First-principles data

## stannite Cu₂CdGeSe₄
PBEsol0 results
computed electronic gap between occupied and empty levels: 1.325 eV

## Mg8SiGe3 [Pm-3m], Sb substituting for Ge, 1 in 6
BEEF-vdW results
computed electronic gap between occupied and empty levels: 0.000 eV

## tetragonal WO₃ [P4/ncc, #130], Mg_W, 1 out of 8
DD-RSH-CAM results
computed electronic gap between occupied and empty levels: 0.975 eV
largest atomic spin magnetic moment: 1.523 μB

## rhombohedral perovskite LaAlO₃, Ni_Al, Ni doping level: 7.14%
HSE06 results
computed electronic gap between occupied and empty levels: 1.755 eV
total magnetization of the cell: 1 μB
largest atomic spin magnetic moment: 0.895 μB